At the r2SCAN level, the N_i-P_N associate in gallium nitride (GaN) (charge +1, C1 symmetry, local vibrational mode: the 2nd highest of 6 found about its light atoms) (remark: may lie within the host's longitudinal optical band) shows an isotope shift of the harmonic wavenumber (¹⁵N in place of ¹⁴N at the defect's N) of -1.7 cm-1.

At the r2SCAN level, the Li_i-Sn_Ge associate in germanium (Ge) (at the measured lattice, charge +1, C2v symmetry, local vibrational mode: the 2nd highest of 3) shows an isotope shift of the harmonic wavenumber (⁶Li in place of ⁷Li at the defect's Li) of 24.6 cm-1.

According to r2SCAN, the O_i-Si_Y associate in bixbyite yttria (charge +1, C1 symmetry, local vibrational mode: the 2nd highest of 5, mainly a stretch of O-Si) (remark: its lab check passed, but had no case like this) has an isotope shift of the harmonic wavenumber (³⁰Si in place of ²⁸Si at the defect's Si) of -12.7 cm-1 and an isotope shift of the harmonic wavenumber (¹⁸O in place of ¹⁶O at an O 1.65 Å from the defect's Si) of -15.7 cm-1.